Formula & Symmetry & Case & Method & Density of states within about 0.2 eV of the Fermi energy [states/eV per atom] & Spin polarization near the Fermi level [%] & Maximum site-projected spin moment [Bohr magnetons] & E$_{strained}$ − E$_{unstrained}$ [meV per atom] & Average in-plane stress (σ$_{xx}$ + σ$_{yy}$)/2 (tensile > 0) [GPa] \\
\hline
Ni$_2$FeMn & Pmmm & -2% (100) biaxial strain & DFT (PBE) & 0.936 & -43.19 & 3.255 & 8.866 & -5.804 \\